First-principles data

At the r2SCAN+rVV10 level, TaW3Te8 [P-6m2] shows an E_form of -0.15 eV per atom. According to DFT-PBEsol, Sc2HfZrRh12 [#139] has an E_form of -0.65 eV per atom.